Simulation summary

MgZn2S3 [#157] by HSE06 -> computed direct band gap 3.649 eV
ordered ZrTaSi0.25Ge0.75 [#38] by HSE06 -> computed band gap 0.0 eV
ZrV3P2 [#107] by PET-OMat-S (machine-learned potential) -> lowest optical-branch frequency at the BZ center (negative for an imaginary mode) 137.8 cm⁻¹
K2MgGeSe3S [#8] by r2SCAN -> average ε∞ 4.499, isotropically averaged refractive index n(λ → ∞) 2.121
AlP [P42/mnm], +3% biaxial strain in the (100) plane, other dimensions held by r2SCAN+D3(BJ)-ATM -> total energy per atom referenced to zero strain 23.32 meV atom⁻¹, average of the two in-plane principal stresses (tension taken as positive) 5.550 GPa
Al6P2AsSb3 [#156], (11-20) biaxial strain, ε = +3% by vdW-DF3-opt2 -> total energy per atom referenced to zero strain 18.00 meV atom⁻¹, average of the two in-plane principal stresses (tension taken as positive) 3.700 GPa
KTe [#55] by r2SCAN -> ρ_calc 3.836 g/cc, nearest-neighbor distance averaged over all atoms 3.170 angstrom, lattice parameter along the a axis 5.619 angstrom, b 10.83 angstrom, c lattice constant 4.743 angstrom, K-site bond length averaged over the 11 nearest neighbours 3.682 angstrom
Mg3Zn2Se2Te3 [Imm2] by PBEsol -> incompressibility 45 GPa